Calculated properties

| compound | symmetry | theory | result | expt. |
|---|---|---|---|---|
| BaSi2O5 | Pnma | r2SCAN shifted to the HSE06 gap | long-wavelength refractive index 1.60; high-frequency dielectric constant ε∞ 2.54; real refractive index (589 nm) 1.61; birefringence Δn at long wavelengths 0.020; optical birefringence at 589 nm 0.021; Abbe value 67 | refractive index = 1.617 (sanbornite (β, orthorhombic), at 589 nm, single value for biaxial crystal) |
| Cs₂LiAsI₆ | Fm3̄m | r2SCAN shifted to the HSE06 gap + spin-orbit coupling | long-wavelength refractive index 2.40; high-frequency dielectric constant ε∞ 5.75; real refractive index (589 nm) 2.87; direct optical absorption onset E_onset at 1 μm⁻¹ 2.22 eV; calculated excess of the optical onset over the energy gap 0.30 eV; direct optical absorption onset E_onset at 10 μm⁻¹ 2.43 eV | - |
| Li₃BiI₆ | C2 | r2SCAN+rVV10 shifted to the HSE06 gap | long-wavelength refractive index 2.32; high-frequency dielectric constant ε∞ 5.40; real refractive index (589 nm) 2.50; birefringence Δn at long wavelengths 0.045; optical birefringence at 589 nm 0.063; Abbe value 9.2 | - |
| C₄H₁₂BN | P1̄ | r2SCAN+rVV10 shifted to the HSE06 gap | long-wavelength refractive index 1.61; high-frequency dielectric constant ε∞ 2.61; real refractive index (589 nm) 1.63; birefringence Δn at long wavelengths 0.034; optical birefringence at 589 nm 0.037; Abbe value 63 | - |
| C₁₀H₈N₄O₂ | P1̄ | r2SCAN+rVV10 shifted to the HSE06 gap | long-wavelength refractive index 1.89; high-frequency dielectric constant ε∞ 3.57; real refractive index (589 nm) 2.03; birefringence Δn at long wavelengths 0.476; optical birefringence at 589 nm 0.707; direct optical absorption onset E_onset at 1 μm⁻¹ 2.92 eV | - |
| HgWO3F2 | P21/m | r2SCAN shifted to the HSE06 gap | long-wavelength refractive index 1.92; high-frequency dielectric constant ε∞ 3.70; real refractive index (589 nm) 1.97; birefringence Δn at long wavelengths 0.122; optical birefringence at 589 nm 0.137; Abbe value 28 | - |
| BaSr2IrO5 | Immm | r2SCAN shifted to the HSE06 gap | long-wavelength refractive index 3.24; high-frequency dielectric constant ε∞ 10.5; birefringence Δn at long wavelengths 2.605; optical birefringence at 589 nm 1.952; direct optical absorption onset E_onset at 1 μm⁻¹ 1.42 eV; calculated excess of the optical onset over the energy gap 0.08 eV | - |
| Ag₂PdPt₃S₈ | P2/m | r2SCAN shifted to the HSE06 gap | long-wavelength refractive index 3.87; high-frequency dielectric constant ε∞ 15.0; real refractive index (589 nm) 3.98; birefringence Δn at long wavelengths 0.487; optical birefringence at 589 nm 0.761; direct optical absorption onset E_onset at 1 μm⁻¹ 1.12 eV | - |
| Nd₄Re₂O₁₁ | P4₂/n | r2SCAN shifted to the HSE06 gap | long-wavelength refractive index 2.39; high-frequency dielectric constant ε∞ 5.71; real refractive index (589 nm) 2.50; birefringence Δn at long wavelengths 0.071; optical birefringence at 589 nm 0.213; direct optical absorption onset E_onset at 1 μm⁻¹ 1.68 eV | - |
| Cm₂SeF₄ | R3̄m | r2SCAN shifted to the HSE06 gap | long-wavelength refractive index 2.05; high-frequency dielectric constant ε∞ 4.22; real refractive index (589 nm) 2.10; birefringence Δn at long wavelengths 0.006; optical birefringence at 589 nm 0.005; Abbe value 29 | - |
| C₁₂H₁₀Cl₂N₂O₂ | P1̄ | r2SCAN+rVV10 shifted to the HSE06 gap | long-wavelength refractive index 1.76; high-frequency dielectric constant ε∞ 3.09; real refractive index (589 nm) 1.80; birefringence Δn at long wavelengths 0.188; optical birefringence at 589 nm 0.206; Abbe value 25 | - |
| LiNdP₄O₁₂ (neodymium lithium tetraphosphate) | C2/c | r2SCAN shifted to the HSE06 gap | long-wavelength refractive index 1.60; high-frequency dielectric constant ε∞ 2.57; real refractive index (589 nm) 1.62; birefringence Δn at long wavelengths 0.028; optical birefringence at 589 nm 0.029; Abbe value 79 | refractive index = 1.58 (single crystal, at 632.8 nm, approximate) |
| KAgHF₆ | P1 | r2SCAN shifted to the HSE06 gap | long-wavelength refractive index 1.72; high-frequency dielectric constant ε∞ 2.97; real refractive index (589 nm) 1.82; birefringence Δn at long wavelengths 0.129; optical birefringence at 589 nm 0.122; direct optical absorption onset E_onset at 1 μm⁻¹ 2.58 eV | - |
| La₆IrBr₁₀ | P1̄ | r2SCAN+rVV10 shifted to the HSE06 gap | long-wavelength refractive index 2.68; high-frequency dielectric constant ε∞ 7.21; real refractive index (589 nm) 1.92; birefringence Δn at long wavelengths 0.288; optical birefringence at 589 nm 0.445; direct optical absorption onset E_onset at 1 μm⁻¹ 0.59 eV | - |
| Th₃PuO₈ | R3̄m | r2SCAN shifted to the HSE06 gap | long-wavelength refractive index 2.11; high-frequency dielectric constant ε∞ 4.45; real refractive index (589 nm) 2.17; birefringence Δn at long wavelengths 0.051; optical birefringence at 589 nm 0.073; direct optical absorption onset E_onset at 1 μm⁻¹ 2.98 eV | - |
| Al₂CO (aluminium monoxycarbide) | P4̄m2 | r2SCAN shifted to the HSE06 gap | long-wavelength refractive index 2.19; high-frequency dielectric constant ε∞ 4.80; real refractive index (589 nm) 2.28; birefringence Δn at long wavelengths 0.180; optical birefringence at 589 nm 0.259; direct optical absorption onset E_onset at 1 μm⁻¹ 2.90 eV | Al2CO (hexagonal, P63mc): refractive index = 2.16 (at 589 nm, along c) |
| C₆H₈AgBF₄N₄ | P1̄ | r2SCAN+rVV10 shifted to the HSE06 gap | long-wavelength refractive index 1.64; high-frequency dielectric constant ε∞ 2.70; real refractive index (589 nm) 1.67; birefringence Δn at long wavelengths 0.146; optical birefringence at 589 nm 0.158; Abbe value 37 | - |
| LiFe(SeO₃)₂ | I4̄2d | r2SCAN+U shifted to the HSE06 gap | long-wavelength refractive index 1.86; high-frequency dielectric constant ε∞ 3.46; real refractive index (589 nm) 1.92; birefringence Δn at long wavelengths 0.060; optical birefringence at 589 nm 0.064; Abbe value 21 | - |
| Rb2PuHCl6 | P-1 | r2SCAN+rVV10 shifted to the HSE06 gap | long-wavelength refractive index 1.63; high-frequency dielectric constant ε∞ 2.64; real refractive index (589 nm) 1.64; birefringence Δn at long wavelengths 0.045; optical birefringence at 589 nm 0.048; Abbe value 51 | - |
| Bi₂ZnS₄ | C2/m | r2SCAN shifted to the HSE06 gap + spin-orbit coupling | long-wavelength refractive index 3.31; high-frequency dielectric constant ε∞ 11.0; real refractive index (589 nm) 4.18; birefringence Δn at long wavelengths 0.370; optical birefringence at 589 nm 0.757; direct optical absorption onset E_onset at 1 μm⁻¹ 1.78 eV | - |
| BaSrVS₄ | P2₁/m | r2SCAN+rVV10 shifted to the HSE06 gap | long-wavelength refractive index 2.57; high-frequency dielectric constant ε∞ 6.60; real refractive index (589 nm) 2.15; birefringence Δn at long wavelengths 0.372; optical birefringence at 589 nm 0.610; direct optical absorption onset E_onset at 1 μm⁻¹ 1.45 eV | - |
| Rb₃Na(TeO₃)₂ | P3̄m1 | r2SCAN shifted to the HSE06 gap | long-wavelength refractive index 1.73; high-frequency dielectric constant ε∞ 2.99; real refractive index (589 nm) 1.77; birefringence Δn at long wavelengths 0.092; optical birefringence at 589 nm 0.106; Abbe value 27 | - |
| CsBSe3 | Cc | r2SCAN+rVV10 shifted to the HSE06 gap | long-wavelength refractive index 2.21; high-frequency dielectric constant ε∞ 4.89; real refractive index (589 nm) 2.34; birefringence Δn at long wavelengths 0.370; optical birefringence at 589 nm 0.503; Abbe value 9.7 | - |
| SbSBr | Pnma | r2SCAN+rVV10 shifted to the HSE06 gap | long-wavelength refractive index 2.84; high-frequency dielectric constant ε∞ 8.05; real refractive index (589 nm) 3.15; birefringence Δn at long wavelengths 0.428; optical birefringence at 589 nm 0.578; direct optical absorption onset E_onset at 1 μm⁻¹ 2.63 eV | - |
| CsLiOsCl₆ | P312 | r2SCAN+rVV10 shifted to the HSE06 gap | long-wavelength refractive index 1.85; high-frequency dielectric constant ε∞ 3.44; real refractive index (589 nm) 1.74; birefringence Δn at long wavelengths 0.065; optical birefringence at 589 nm 0.177; direct optical absorption onset E_onset at 1 μm⁻¹ 1.60 eV | - |
| Cu₂HgO₄ | I4₁/amd | r2SCAN shifted to the HSE06 gap | long-wavelength refractive index 2.55; high-frequency dielectric constant ε∞ 6.49; real refractive index (589 nm) 2.87; birefringence Δn at long wavelengths 0.607; optical birefringence at 589 nm 0.746; direct optical absorption onset E_onset at 1 μm⁻¹ 2.57 eV | - |
| CaMnSe₂ | R3̄m | r2SCAN shifted to the HSE06 gap | long-wavelength refractive index 2.44; high-frequency dielectric constant ε∞ 5.94; real refractive index (589 nm) 2.57; birefringence Δn at long wavelengths 0.026; optical birefringence at 589 nm 0.035; Abbe value 14 | - |
| Cs₂Mg₂Po₃ | C2/m | r2SCAN+rVV10 shifted to the HSE06 gap | long-wavelength refractive index 2.32; high-frequency dielectric constant ε∞ 5.39; real refractive index (589 nm) 2.56; birefringence Δn at long wavelengths 0.026; optical birefringence at 589 nm 0.085; direct optical absorption onset E_onset at 1 μm⁻¹ 2.30 eV | - |
| Pr6RuBr10 | P-1 | r2SCAN+rVV10 shifted to the HSE06 gap | long-wavelength refractive index 2.64; high-frequency dielectric constant ε∞ 6.99; real refractive index (589 nm) 2.52; birefringence Δn at long wavelengths 0.248; optical birefringence at 589 nm 0.651; direct optical absorption onset E_onset at 1 μm⁻¹ 0.73 eV | - |
| CsErGeSe₃ | P2₁/m | r2SCAN+rVV10 shifted to the HSE06 gap | long-wavelength refractive index 2.58; high-frequency dielectric constant ε∞ 6.63; real refractive index (589 nm) 3.04; birefringence Δn at long wavelengths 0.451; optical birefringence at 589 nm 1.278; direct optical absorption onset E_onset at 1 μm⁻¹ 1.68 eV | - |
| Fe2B2O5 | P1 | r2SCAN+U shifted to the HSE06 gap | long-wavelength refractive index 1.77; high-frequency dielectric constant ε∞ 3.15; real refractive index (589 nm) 1.80; birefringence Δn at long wavelengths 0.103; optical birefringence at 589 nm 0.109; Abbe value 39 | - |
| C₁₅H₁₁N₃O₄S | P2₁ | r2SCAN+rVV10 shifted to the HSE06 gap | long-wavelength refractive index 1.90; high-frequency dielectric constant ε∞ 3.60; real refractive index (589 nm) 2.02; birefringence Δn at long wavelengths 0.173; optical birefringence at 589 nm 0.222; direct optical absorption onset E_onset at 1 μm⁻¹ 2.32 eV | - |